Q: What does r2SCAN + SOC give for VMnCoAl [P4mm]?
A: The m_orb(Mn) for M ∥ c is 0.011 μ_B, the m_orb(Co) for M ∥ c is 0.026 μ_B, the Mn orbital moment for magnetization along the a axis is 0.017 μ_B and the Co orbital moment for magnetization along the a axis is 0.021 μ_B.

Task: estimate the r2SCAN + SOC result for RhPt2Ag [R-3m].
Answer: m_orb(Rh) for M ∥ c 0.061 μ_B, m_orb(Pt) for M ∥ c 0.045 μ_B, Rh orbital moment for magnetization along the a axis 0.021 μ_B and Pt orbital moment for magnetization along the a axis 0.073 μ_B